Simulation summary

crystal, space group, case, theory, remark, result
LiSbAs2, I-42d, -, PBEsol, -, cell volume per atom 25.9 A^3/atom
Ba₂MgIn₃, Cm, -, SevenNet-l3i5 (machine-learned potential), -, ΔEf -0.45 eV atom⁻¹
NbAuAl₂, P4/mmm, +2% biaxial strain in the (100) plane, r2SCAN, -, cell volume per atom 16.4 A^3/atom
K4Ca4BiAs3, I4mm, -, AM05, doubtful, hole effective mass (harmonic mean over directions) 4.180 m_e
Fe5Ge, Cmmm, -, PET-OMat-S (machine-learned potential), -, cell volume per atom 11.8 A^3/atom
Mg₂AlBiO₆, R3, -, r2SCAN0, -, calculated lowest direct bandgap 4.157 eV
La₂Rh₄CoNiB₂, I4/mmm, -, r2SCAN, -, density of states within about 0.2 eV of the Fermi energy 0.298 states/eV per atom; spin polarisation of the electronic states near the Fermi level -70.98 %; maximum atom-resolved spin moment 1.096 μB
Mn₆GaSn₂Si₃, Cmmm, -, PBEsol, doubtful: the cell and its end members may not have kept one structure, excess enthalpy over a mechanical mixture of P4/mmm Mn₂GaSi and P4/mmm Mn₂SnSi 2.592 meV atom⁻¹
KBC, P-6m2, -, PBEsol, -, ΔEf 0.20 eV atom⁻¹
Sc₄Ru, I4/m, -, PBEsol, -, density of states within about 0.2 eV of the Fermi energy 1.106 states/eV per atom; arithmetic mean of the Voigt and Reuss shear moduli 32.35 GPa; VRH-averaged elastic modulus E 84.14 GPa; stiffness matrix element C11 96.11 GPa; stiffness matrix element C12 48.62 GPa; stiffness matrix element C13 49.27 GPa
CaAg2SiS4, I222, -, MVS, -, me* 0.33 m_e
Zr₅C, R3̄m, -, PET-OMAD-S (machine-learned potential), -, cell volume per atom 19.7 A^3/atom